First-principles data

surface reaction MoOCl4_ads → MoCl4_ads + O_ads on Mo(321) with 7.2 × 10¹⁴ cm⁻² of preadsorbed Cl, supercell area of 1.11 nm²; optB88-vdW//rev-vdW-DF2 (remark: this method puts whole depositions too far uphill; an adsorbed state may be short-lived; it may split as it lands; the layer rearranges into a higher form than its reference, and a lower one may exist); surface reaction energy ΔE, each adsorbate in its own cell: -1.33 eV
non-crystalline SiO2 with 1 mol of OH per 6 mol of Si (simulation cell Si36O75H6), reaction Si-OH + CH3OH → Si-OCH3 + H2O of one molecule with one Si-OH bond, cleavage of one 1.61 Å bond chosen for a low-lying transition state, between an attacked Si bonded to 4 O and a leaving O bonded to 1 H and 1 Si with a bond angle of 120°; PBE0-D3(BJ) on r2SCAN+rVV10 geometries (remark: the same calculation in r2SCAN+rVV10 missed its lab check on reaction energies; the glass is a bond-switching model); reaction energy ΔE (from the isolated molecule and bare glass, byproduct released as gas, negative if favorable): -0.08 eV
reaction Al(CH3CH(CH2)CH3)(EtCp)* → Al(EtCp)* + CH3CH(CH2)CH3* on Al-terminated RuAl(100); optB88-vdW//rev-vdW-DF2 (remark: this method puts whole depositions too far uphill); surface reaction energy ΔE, each adsorbate in its own cell: 0.42 eV
dissociation of adsorbed CH3OH into adsorbed CH3O and H on PF3-precovered Rh(111) (3.0 PF3 per nm²), supercell area of 1.01 nm²; rev-vdW-DF2 (remark: not checked against measurements); surface reaction energy ΔE, each adsorbate in its own cell: -0.11 eV
the reaction Al(CH3CH(CH2)CH3)(iPr-amd)* → Al(CH3CH(CH2)CH3)* + iPr-amd* on Al/Cu-terminated η2-CuAl(001) (axes b < c < a), iPr-amd: N,N'-diisopropylacetamidinate; rev-vdW-DF2 (remark: this method puts whole depositions too far uphill); surface reaction energy ΔE, each adsorbate in its own cell: 0.26 eV
clean IrO2(110), etch step *OH + *OH → *O + H2O(g) (H2O forming from OH and a neighbouring OH; once the site has reacted with 2 HCl), 1.20 nm² supercell; rev-vdW-DF2//r2SCAN+rVV10 (remark: not checked against measurements; a structure isn't fully relaxed; its electronic state is in doubt; the initial surface may have a lower form); ΔE_rxn (to separated products): 3.29 eV
α-cristobalite SiO2(101) with 4.9 single silanols per nm², reaction O-SiH3* + O → O-SiH2* + OH (hydrogen abstraction by a radical; following O-H* + SiH3(NiPr2) → O-SiH3* + HNiPr2; the grafted Si is bonded to one O of the surface), 1.63 nm² cell; RPBE//r2SCAN+rVV10 (remark: not checked against measurements); reaction energy from separated reactants to separated products: -0.72 eV; reaction energy ΔE_r before product desorption, referenced to the separated reactants: -0.98 eV; desorption energy E_des of the gaseous product: 0.25 eV
elementary step SiH2Cl2* → SiHCl2* + H* on the Si termination of Mo3Si(110) at 17.7 nm⁻² Mo precoverage, supercell area of 1.35 nm²; r2SCAN+rVV10//rev-vdW-DF2 (remark: not checked against measurements; an adsorbed state may be short-lived; it may split as it lands); surface reaction energy ΔE, each adsorbate in its own cell: -2.66 eV
reaction Ti(CH3CH(CH3)O)* → Ti(CH3CH(CH2)O)* + H* on Si/Ti-terminated Ti5Si3(0001); r2SCAN+rVV10//rev-vdW-DF2 (remark: this method puts whole depositions too far uphill; run without spin, with rev-vdW-DF2's change with spin added; the program warned about an electronic state); surface reaction energy ΔE, each adsorbate in its own cell: -1.61 eV
H loss from adsorbed HCOOH to give COOH* and H* on Ru(10-15) after preadsorption of 1.8 C5H5 per nm², supercell area of 1.69 nm²; rev-vdW-DF2 (remark: not checked against measurements); surface reaction energy ΔE, each adsorbate in its own cell: -0.83 eV
a-SiC:H with 42 at.% H (modeled as Si40C44H60), reaction Si-C + HCl → Si-Cl + H-C of one molecule with one Si-C bond, one 1.88 Å site chosen for a low transition-state energy, attacked Si having 3 C and 1 Si nearest neighbours, leaving C having 2 H and 2 Si, at angles of 111°, 111° and 112° to the bond; r2SCAN+rVV10 (remark: this method missed its lab check on reaction energies; the glass is a bond-switching model); energy of reaction from the separated gas molecule and glass, negative when energetically favored: -0.68 eV
H loss from adsorbed HCOOH to give HCOO* and H* on Ir(111) after preadsorption of 1.9 C5H5 per nm², supercell area of 1.61 nm²; r2SCAN+rVV10//rev-vdW-DF2 (remark: not checked against measurements; the layer has a lower arrangement that the search missed); surface reaction energy ΔE, each adsorbate in its own cell: -0.92 eV
β-Si3N4(0001) with surface group densities of 6.0 nm⁻² for NH2 and 6.0 nm⁻² for NH, etch step (*N)2(*NH)Si(SH) + HF(g) → (*N)2SiF(SH) + *NH2 (HF breaking the Si-N back bond (to *NH)), cell area 1.50 nm²; HSE06-D3(BJ)//r2SCAN+rVV10 (remark: not checked against measurements; the path runs on past a lower adduct); product energy relative to the separated reactants: 1.43 eV
reaction Al(N(CH3)2)3* + Ni(tmeda)Cl2* → Al(N(CH3)2)3Cl* + Ni(tmeda)Cl* on Al-terminated NiAl(100), tmeda: tetramethylethylenediamine; optB88-vdW//rev-vdW-DF2 (remark: this method puts whole depositions too far uphill); surface reaction energy ΔE, each adsorbate in its own cell: -0.11 eV
Al(N(CH3)2)Cl2* → Al(N(CH3)2)Cl* + Cl* on the Al-terminated Ni2Al3(10-11) surface; r2SCAN+rVV10//rev-vdW-DF2 (remark: this method puts whole depositions too far uphill); surface reaction energy ΔE, each adsorbate in its own cell: -0.01 eV
reaction Ta((CH3)3CN)* → Ta* + (CH3)3CN* on Al-terminated Al3Ta(110) precovered with 17.2 Al per nm², supercell area of 1.4 nm²; RPBE//rev-vdW-DF2 (remark: this method puts whole depositions too far uphill; the surface itself rearranges; the layer rearranges into a higher form than its reference, and a lower one may exist; an adsorbed state may be short-lived); surface reaction energy ΔE, each adsorbate in its own cell: 0.31 eV